Simulation summary

Compound; Case; Method; Remark; Quadrupole coupling C_Q of ⁶⁷Zn [MHz]; Field-gradient asymmetry η
a-InGaZnO₄ model prepared by cooling at 270 K/ps; "Zn atom (with a share of the trapped electrons; neighbours O at 1.97, 2.13 and 2.17 Å; nearest metal In at 2.63 Å; 1.83 Å from the defect) at an O vacancy holding one H (charge -1; as H on metal; the missing O was bonded to 2 In, 1 Ga and 1 Zn; nearest metals Zn at 1.8 Å, In at 1.8 Å, Ga at 1.9 Å, In at 2.7 Å and Ga at 3.3 Å)"; LAK on r²SCAN geometries; "such values missed their lab check; a learned potential made the glass; it may ionize in a larger cell; metals trap two of the electrons, and in HSE06 such forms are almost never as stable as charge +1; includes a lasting rearrangement of the glass"; -17.4; 0.49